{"compound": "Rh_2 supported on α-cristobalite SiO2(101) with Si-CH3 groups at a coverage of 4.9 nm⁻²", "system": "lowest form found, unreacted with the surface", "method": "HSE06+D3(BJ)//r²SCAN+rVV10", "remark": "the same calculation in r2SCAN+rVV10 missed its lab check; an atom lies within the surface; rests on an intact structure that is metastable against reacting with the surface", "cluster binding energy per atom vs. separated adatoms on the surface (positive = bound) [eV]": 0.24, "detachment energy of one atom to an isolated adatom [eV]": 0.47}
{"compound": "isolated slab with 2 metal-atom layers built from bulk P21/c Hf0.5Zr0.5O2 in the (-111) orientation", "system": "Hf and Zr in alternate planes, with 4 H2O taken up on each face per 44 Å² cell", "method": "HSE06 on r²SCAN+rVV10 geometries", "remark": "not checked against measurements; some molecules are loosely bound and turn easily; sensitive to the arrangement of H", "absolute electrostatic potential energy difference between the vacuum regions on either side of the slab [eV]": 0.02, "IP − IP_bare (each from the bulk valence band edge and averaged over both faces) [eV]": -1.57}
{"compound": "a-InGaZnO4 at a low density of 5.53 g/cm³", "system": "Zn atom (bonded to 4 O; 3.38 Å from the defect) at an O vacancy holding one H (charge +1; as H on metal; the missing O was bonded to 2 In and 1 Zn; nearest metals In at 2.1 Å, In at 2.1 Å, Zn at 2.7 Å, Zn at 3.6 Å and Zn at 3.6 Å)", "method": "r2SCAN", "remark": "not checked against measurements; a learned potential made the glass; without the cell's charged background, about 0.2 eV higher per unit of positive charge; with the core hole its sign may differ", "Zn 1s binding energy shift in the initial-state approximation, relative to the Zn mean in the pristine film [eV]": -0.28, "initial-state Zn 1s core-level binding energy shift relative to the same atom in the defect-free structure [eV]": 0.05}
{"compound": "atomic F adsorbed on bare Al(111)", "system": "coverage 0.91 per nm²", "method": "r²SCAN+rVV10", "remark": "this method missed its lab check", "energy of adsorption, negative when adsorption is favorable [eV]": -5.12, "E_ads (vs. ½ F2) [eV]": -4.26}
{"compound": "4H-SiC", "space_group": "P63mc", "system": "In on Si's site, 4H polytype, hexagonal (h) Si site, charge -1, no free-carrier scattering, 1e20 defects/cm³, 300 K, relaxation-time approximation", "method": "r²SCAN + T-matrix and Boltzmann transport", "remark": "this method missed its lab check on dopants that give free carriers; the defect's scattering is probably a little low", "phonon frequency f_50 at 50% of the accumulated κ_ph [THz]": 2.6, "MFP below which phonons contribute 50% of the lattice thermal conductivity [nm]": 910}
{"compound": "the reaction (Cp)* → CHCHCHCHCH* on Ni/Si-terminated NiSi(010) (axes b < a < c)", "method": "harmonic transition-state theory on RPBE//rev-vdW-DF2", "remark": "the surface itself rearranges; the barrier may be too low, as DFT didn't follow the whole path", "log10 of the reverse rate constant in s⁻¹ at 300 °C": 5.6}
{"compound": "CNH2 on W(110)", "method": "rev-vdW-DF2", "net Bader charge of the adsorbate [e]": -0.87, "adsorption-induced work function change at a coverage of one adsorbate per 1.14 nm² [eV]": -0.57, "highest harmonic vibrational frequency of the adsorbate [1/cm]": 3419}
{"compound": "amorphous In-Ga-Zn oxide (In:Ga:Zn = 4:2:3)", "system": "O atom (bonded to 1 In and 3 Zn at 1.94 to 2.20 Å), defect-free, quenched sample 1", "method": "r²SCAN with semicore states", "remark": "such values missed their lab check; a learned potential made the glass", "¹⁷O quadrupole coupling constant (C_Q) [MHz]": -2.22}
{"compound": "dissociation step *CH3CH → *CH3 + *CH on the (111) facet of Mo", "method": "harmonic transition-state theory on optB88-vdW//rev-vdW-DF2", "remark": "the same calculation in rev-vdW-DF2 missed its lab check on barriers", "log10 k_fwd (s⁻¹) at 200 °C": 4.0, "log10 k_fwd (s⁻¹) at 300 °C": 5.5, "log10 k_fwd (s⁻¹) at 400 °C": 6.5, "300 °C reverse rate constant per site at unit coverages, log10(k/s⁻¹)": 0.8}
{"compound": "Ti-doped InGaZnO4 (R3m, 11.1% of In sites substituted, 1.4×10²¹ cm⁻³)", "system": "crystal with Ga and Zn in separate layers, periodic array of neutral dopants, at the undoped r2SCAN lattice, no spin-orbit coupling", "method": "TASK on r²SCAN geometries", "remark": "the same calculation in HSE06 missed its lab check; dopant states pin the Fermi level, so the carrier count is an estimate", "shift of the absorption onset to higher energy on filling the rigid bands of the undoped host with as many electrons [eV]": 0.571, "m*_opt (undoped host, rigid bands, same electron concentration) [mₑ]": 0.347, "unscreened plasma energy of the undoped host in the rigid-band approximation at the same electron concentration [eV]": 1.14}
{"compound": "gas-phase reaction ZnMe2(NH3) → ZnMe2 + NH3", "method": "a collision-limit estimate on PBE0-D3(BJ)", "remark": "not checked against measurements", "maximum possible log10 k∞ at 200 °C, k∞ in s⁻¹": 12.3, "maximum possible log10 k∞ at 300 °C, k∞ in s⁻¹": 12.7, "maximum possible log10 k∞ at 400 °C, k∞ in s⁻¹": 13.1}
{"compound": "CN adsorbed on Ru(10-15)", "method": "rev-vdW-DF2", "net Bader charge of the adsorbate [e]": -0.95, "adsorption-induced work function change at a coverage of one adsorbate per 1.35 nm² [eV]": 0.09, "highest harmonic vibrational frequency of the adsorbate [1/cm]": 1202}
{"compound": "gold", "space_group": "Fm-3m, #225", "system": "Ta_Au at the (111) intrinsic stacking fault", "method": "PBEsol on r²SCAN geometries", "remark": "not checked against measurements", "ΔE_seg (site adjacent to the fault plane, nearest position, negative = segregation favored) [eV]": 0.068, "E_seg at the most stable site near the fault, negative for binding [eV]": 0.002}
{"compound": "a-Al2O3 (7.2 OH/nm²)", "system": "hexafluoroacetylacetone (enol) adsorbed, 1.11 nm² cell, gas at 10 Pa", "method": "transition-state theory on ωB97M-V//r²SCAN+rVV10", "remark": "not checked against measurements; one patch of a glass that a learned potential made; the slab has a lower form", "log10 θ_eq of the intact molecule at 250 °C, neglecting reactions": -3.1}
{"compound": "the aqueous cleavage of the Si-Si bond of SiH2(OH)-SiF3 (a cluster model of silicon) by HF2⁻", "system": "3 further explicit waters, etchant at 1 mol/L, associative path", "method": "LC-ωPBE-D3(BJ)/SMD//B3LYP-D4", "remark": "this method missed its lab check; in ωB97M-V/SMD it lies below a neighboring minimum, so is no barrier from that side", "Gibbs free energy of the fourth transition state (H transfer) relative to the separated reactants at 25 °C [kJ/mol]": 4.1}
{"compound": "layered Ruddlesden-Popper perovskite Ba3Hf2O7", "system": "(001) film at 0% biaxial strain, space group I4/mmm, the ideal Ruddlesden-Popper cell's axes a ≤ b, single domain at 0 K and fixed strain", "method": "PBEsol", "remark": "not checked against measurements", "out-of-plane dielectric constant between fields of ±1 MV/cm": 23.3, "field-induced polarization perpendicular to the film at 1 MV/cm [μC/cm2]": 1.97, "ESD (1 MV/cm, field normal to film) [J/cm³]": 0.99}
{"compound": "gaseous LuCl⁺", "system": "doublet, cation of: lutetium monochloride", "method": "ωB97X-D3(BJ)", "zero-point energy [eV]": 0.026, "harmonic frequency [1/cm]": 427}
{"compound": "amorphous 2:1:2 indium-gallium-zinc oxide", "system": "O atom (bonded to 3 In and 1 Zn; 2.45 Å from the defect) at an O vacancy holding one H (charge +1; as H on metal; the missing O was bonded to 2 In and 2 Zn; nearest metals In at 2.1 Å, In at 2.3 Å, Zn at 2.5 Å, Zn at 3.1 Å and In at 3.7 Å)", "method": "r2SCAN", "remark": "not checked against measurements; a learned potential made the glass; without the cell's charged background, about 0.2 eV higher per unit of positive charge; with the core hole its sign may differ", "O 1s binding energy shift in the initial-state approximation, relative to the O mean in the pristine film [eV]": 0.26, "initial-state O 1s core-level binding energy shift relative to the same atom in the defect-free structure [eV]": 0.16}
{"compound": "anatase TiO2 co-doped with 1 Ga on Ti and 1 Cl on O sites per 8 formula units", "system": "lowest arrangement found, stress-free, space group P1", "method": "DD-PBE0 on r²SCAN+rVV10 geometries", "remark": "not checked against measurements", "calculated band-gap energy [eV]": 4.12}
{"compound": "substitutional P at the Al site of the Σ5 (310)[001] symmetric tilt grain boundary in CsCl-type RuAl", "system": "substituting for Al 2.5 Å from the boundary plane, one solute atom per 0.84 nm²", "method": "r2SCAN", "remark": "not checked against measurements", "E_seg relative to a substitutional site in bulk RuAl (negative if bound) [eV]": -0.61}
{"compound": "a-TiO2 (4.1 OH/nm²)", "system": "reaction HfCp(NMe2)3 → Hf(C5H5)(NMe2)2* + NMe2* (HfCp(NMe2)3 = (cyclopentadienyl)tris(dimethylamido)hafnium), 1.46 nm² cell", "method": "r²SCAN+rVV10", "remark": "this method missed its lab check on barriers; a higher saddle may lie on the way; one patch of a glass that a learned potential made; the adsorbed molecule has a nearly broken bond", "transition-state energy relative to the adsorbed state [eV]": 0.16}
{"compound": "(332) symmetric tilt boundary with tilt axis [1-10] in C11b MoSi2", "method": "PBEsol + Landauer transport", "remark": "the same calculation in r2SCAN missed its lab check on pure metals' clean boundaries; sensitive to the cell, as the crystal has few channels", "Sharvin-corrected specific resistance [fΩ m²]": 14.6, "1 − T̄ (T̄ = mean electron transmission probability) [%]": 65.3, "Landauer–Büttiker conductance per unit area [×10¹⁵ S/m²]": 0.04460}
{"compound": "Langmuir–Hinshelwood step Al(CH3)(a) + H(a) → Al(a) + CH4(a) on the Al-terminated (110) face of Al3Ti", "method": "rev-vdW-DF2", "remark": "this method missed its lab check; a lower path, on which other bonds change too, may exist", "activation barrier with respect to the separately adsorbed reactants [eV]": 1.83}
{"compound": "gaseous Co(C2H4)⁺", "system": "cation of: (ethylene)cobalt", "method": "ωB97M-V//ωB97X-D3(BJ)", "lowest-energy spin multiplicity": 3}